## (100) KZn2Ga2 surface (space group No. 129), t_film = 6.7 Å
PBE results
surface energy: 0.46 J/m²